Compound  Symmetry  System  Functional  Remark  Result
NiAl  #221  vacancy-mediated migration of Y, from Y_Ni plus V_Ni, ground-state pair has Y moved to the Al sublattice, rich-limit chemical potentials from the elements or vanishing vacancy formation energy, competing compounds neglected  DFT-r2SCAN  this method missed its lab check; may not be converged with the cell's size; an upper bound; diffusion in real samples may be far faster  Ea for diffusion, equilibrium cv, Ni-rich 3.23 eV; Ea for diffusion, equilibrium cv, Al-rich 2.17 eV
HfN  #225  vacancy-mediated migration of Cd, substitutional on the N site, paired with a N vacancy, chemical potentials limited by the elemental phases or spontaneous vacancy formation, competing compounds neglected  PBEsol on r2SCAN geometries  the same calculation in r2SCAN missed its lab check; diffusion in real samples may be far faster  Ea for diffusion, equilibrium cv, Hf-rich 3.00 eV; Ea for diffusion, equilibrium cv, N-rich 4.89 eV